First-principles data

| crystal | symmetry | method | σ_abs/V for a small spherical nanoparticle in water at λ = 400–700 nm [μm²/μm³] | σ_abs/V for a small spherical nanoparticle in water at λ = 700–1350 nm [μm²/μm³] |
|---|---|---|---|---|
| PdAu₃Ga₂ intermetallic | C2/m | r²SCAN | 19 | 3.3 |
| YNi₃Cu₂ intermetallic | P6/mmm | r²SCAN | 18 | 3.9 |
| Ta₂Pd₃Pt₄ intermetallic | C2/m | r²SCAN | 8.5 | 4.0 |
| La₃Ag₂Au₄ intermetallic | C2/m | r²SCAN | 34 | 4.2 |
| HoRhSn intermetallic | P6̄2m | r²SCAN | 12 | 5.9 |
| Hf₃Ni₂IrGa₃ intermetallic | P6̄2m | r²SCAN | 10 | 4.7 |
| TbRhSi₃ (terbium rhodium silicide) | I4mm | r²SCAN | 12 | 4.6 |
| Ba2Pd2Ag15 | R-3m | r²SCAN | 33 | 4.0 |
| CaSc₂Ag₃ intermetallic | P4/mmm | r²SCAN | 33 | 8.6 |
| Fe₄Pt₅Zn intermetallic | P4/mmm | r²SCAN | 13 | 5.6 |
| SrCaAu6 | Pm-3 | r²SCAN | 19 | 9.1 |
| CaAuIn intermetallic | P6̄m2 | r²SCAN | 29 | 4.8 |
| LaBi₂O₆ (lanthanum bismuth oxide) | P3̄1m | r²SCAN | 2.9 | 2.5 |
| Cr₂B (chromium boride) | Pnma | r²SCAN | 9.5 | 4.3 |
| SrZr₂Pt₂ intermetallic | I4/mmm | r²SCAN | 19 | 8.3 |
| Ti5Fe4In | P4/mmm | r²SCAN | 12 | 5.3 |